Simulation summary

Interstitial O in HfO2 in Pca21 (charge -1, spin 1/2, about C1 symmetry, nucleus: O with 3 Hf at 2.01 to 2.22 Å, 3.93 Å from the atom with the most spin) was studied in HSE06 (remark: this charge is never the stable one; the electron may be partly the host's own), where its ¹⁷O isotropic hyperfine coupling constant equals -2.22 MHz, its A_dip(¹⁷O) (A∥ = A_iso + 2A_dip) equals -3.17 MHz, its quadrupolar coupling constant χ of oxygen-17 equals 2.07 MHz, its quadrupolar asymmetry parameter η_Q equals 0.26, its spin density integrated over the atom's Voronoi cell equals 0.016 electrons and its PAW-sphere p spin population of the atom equals 0.014 electrons.
Within PBEsol on HSE06 geometries, B on Si's site next to Mg on Si's site in α-quartz SiO2 in P3221 (charge -2, spin 1/2, about C1 symmetry, nucleus: O with 1 B at 1.45 Å and 1 Si at 1.59 Å, 2.3 Å from the atom with the most spin) is found to have a ¹⁷O isotropic hyperfine coupling constant of -12.2 MHz, an A_dip(¹⁷O) (A∥ = A_iso + 2A_dip) of -16.1 MHz, a quadrupolar coupling constant χ of oxygen-17 of -5.10 MHz and a spin density integrated over the atom's Voronoi cell of 0.096 electrons.
Within PBEsol on HSE06 geometries, v_Al-Ge_Al in alpha-Al₂O₃ in R3̄c (charge -1, spin 1/2, about C1 symmetry, nucleus: O with 4 Al at 1.87 to 2.02 Å, 2.5 Å from the atom with the most spin) is found to have a ¹⁷O isotropic hyperfine coupling constant of -10.3 MHz, an A_dip(¹⁷O) (A∥ = A_iso + 2A_dip) of -21.0 MHz, a quadrupolar coupling constant χ of oxygen-17 of -1.00 MHz and a spin density integrated over the atom's Voronoi cell of 0.129 electrons.